CdZn$_4$Se$_4$Te (R3m), at 1 GPa / CHGNet 0.3.0 (machine-learned potential) (remark: without LO-TO splitting) / highest zone-center phonon frequency 192 cm-1
Y6Cd2AlIn3 (I4mm) / LDA / density of states within about 0.4 eV of the Fermi level 0.683 states/eV per atom
Au$_7$Cu (Fmmm) / PET-OMAD-S (machine-learned potential) / volume 16 Å³/atom
Ga5P4Sb (Imm2) / HSE06 / lattice constant a 3.954 Å / lattice constant b 19.80 Å / lattice constant c 5.591 Å / density 4.510 g/cm³ / mean distance to the nearest neighbour 2.391 Å / shortest distance from Sb to its first shell of neighbours 2.566 Å
ZnCd$_3$STe$_3$ (R3m) / PBEsol / lowest optical phonon at the zone centre (negative if imaginary) 24.35 cm⁻¹
TiCu2Ir (P4mm), on the lattice of TiCu2Al / HSE06 / density of states within about 0.2 eV of the Fermi level 0.488 states/eV per atom / mean Fermi velocity 4.261 10⁵ m/s
MgSe (Cmc2$_1$) / r²SCAN / volume 26 Å³/atom
Au2ZnGeS4 (I-4) / r²SCAN / hole mass (harmonic mean over directions) 0.194 m_e / highest zone-centre vibration of the computed cell 355.8 cm⁻¹
Nb2PtSi2 (Immm) / MS-PBEl / volume 15 Å³/atom
CdSiN$_2$ (I$\bar{4}$2d), +1.2% biaxial strain in the (001) plane / HSE06 / theoretical band gap 3.0 eV
Mo$_5$As$_2$P$_3$ (P$\bar{6}$m2), on the lattice of Ta5As2P3 / r²SCAN / resistivity from phonons at 300 K (in the basal plane) 21.51 μΩ cm / resistivity from phonons at 300 K (along c) 16.91 μΩ cm / electron-phonon coupling constant λ 0.342 / electrons' mean free path at 300 K 6.515 nm
MgCd$_4$ZnTe$_6$ (P3m1) / PBEsol / elastic Debye temperature 167.1 K
AgMg$_2$GaO$_4$ (I$\bar{4}$2m), +1.12% shear strain between [001] and [100] / HSE06 / mean distance to the nearest neighbour 1.944 Å / shortest distance from O to its first shell of neighbours 1.850 Å / longest distance from O to its first shell of neighbours 1.998 Å
W$_2$VSe$_4$Te$_2$ (P3m1) / PBEsol+SOC / theoretical band gap 0.0 eV
MgHgZn2S4 (R3m), +2.4% biaxial strain in the (0001) plane, other dimensions held / PET-MAD-S 1.6+D3(BJ) (machine-learned potential) / energy relative to the unstrained cell 10.98 meV/atom / mean in-plane stress, positive in tension 3.244 GPa
CaSnS3 (R-3c) / revTPSS / volume 23 Å³/atom
SrCaAu2Al2 (P-3m1), on the lattice of SrCaAu2Ga2 / HSE06 / density of states within about 0.2 eV of the Fermi level 0.488 states/eV per atom
InAl$_3$Sb$_4$ (Cm) / OFR2 (remark: doubtful: it includes the strain energy of another functional's geometry) / formation energy -0.2 eV/atom
Na2RuCl6 (sodium ruthenium chloride) (R-3) / r²SCAN+rVV10 / largest spin moment on one atom 1.422 μB
SrPdAuSi2 (F222) / GAM / theoretical band gap 0.0 eV
HfNiSi (Pnma) / PBEsol / elastic Debye temperature 449.8 K
ScRhGe (P$\bar{6}$2m), on the lattice of ScCuGe / LDA / density of states within about 0.2 eV of the Fermi level 0.420 states/eV per atom
MgHgS2 (P-4m2), -3% uniaxial strain along [100] / PBEsol / volume 24 Å³/atom
Ga2NAs (P-4m2) / PBEsol (remark: without LO-TO splitting) / highest zone-center phonon frequency 456 cm-1